Crystal  System  Functional  Remark  Result
In₂Te₃ (monolayer, structure type α-In₂Se₃)  optimized from a polar initial structure, lower metal tetrahedrally and upper metal octahedrally coordinated  LDA  not checked against measurements; another form is lower than the polar one  lattice constant 4.267 Å; thickness between its outer atomic planes 7.28 Å; height of the middle anion above the metals' mean 0.473 Å; out-of-plane 2D polarization (positive upward) -8.19 pC/m; electrostatic potential step (vacuum above minus below) -0.925 V
bilayer of ZrSSe (S-Zr-Se from the bottom) on GaSe sliding from AbbA BaC to AbbA CbA stacking  anion positions in capital letters, lowest plane first, strained to remove the lattice mismatch  rev-vdW-DF2  not checked against measurements  lattice constant 3.748 Å; change in the electrostatic potential step (vacuum above minus below) 23.3 mV; switchable 2D polarization (half the magnitude of the change in the vertical dipole per area) 0.103 pC/m
parallel bilayer of CdI2-type ZnBr2 sliding from AbC AbC to AbC BcA stacking  stacking listed bottom to top, anions in uppercase  rev-vdW-DF2  not checked against measurements  lattice constant (fixed at the lone layer's) 3.744 Å
antiparallel bilayer CdI₂-type PbBr₂, sliding AbC AcB → AbC BaC  stacking listed bottom to top, anions in uppercase  LDA  not checked against measurements  lattice constant (fixed at the lone layer's) 4.282 Å; change in the electrostatic potential step (vacuum above minus below) 66.1 mV; switchable 2D polarization (half the magnitude of the change in the vertical dipole per area) 0.293 pC/m; sliding barrier 21.75 meV per unit cell; sliding barrier per area 1.370 meV/Å²; peak interlayer shear stress 293 MPa